DFT results

At the r2SCAN+rVV10 level, the band of the bend of GeH bonded to three Si (2 modes per cell) at the reacting site before the step H* + H* → H2(g) (at two bonded surface atoms (Si-H and Ge-H)) on hydrogen-terminated Si(110) surface (in-plane cell area of 1.3 nm²) shows a position of the band's lowest-lying mode in the harmonic approximation of 576 cm^-1 and a max. harmonic freq. in the band of 582 cm^-1.